PBEsol ΔSCF on r²SCAN+rVV10 geometries run on clean m-HfO2(-111), surface Hf atom (bonded to 6 O, and to F of the adsorbate; 1.4 Å below the adsorbate-free surface's top heavy atom; one of 2 alike) beside intact adsorbed SiF4, coverage = 0.76/nm2 (remark: its lab check passed, but had no case like this; its calibration, in a metal, may not carry over; at best metastable, as a reacted form is lower; less sure for a transition metal in a compound) finished: EB(Hf 4f7/2) (adsorbate-free surface E_vac = 0, calibrated to one experimental line) = 21.46 eV